{"formula": "Hg2SnSiP4", "sg": "I-4, #82", "xc": "the study of doping limits (r2SCAN+rVV10, against HSE06's band edges)", "n-type doping limit below the CBM [eV]": -0.11, "lowest Fermi level attainable by p-type doping, referenced to the VBM [eV]": 0.39}
{"formula": "AgSbSe", "sg": "Pnma", "xc": "the study of doping limits (r2SCAN+rVV10, against HSE06's band edges)", "n-type doping limit below the CBM [eV]": 0.278, "lowest Fermi level attainable by p-type doping, referenced to the VBM [eV]": -0.55}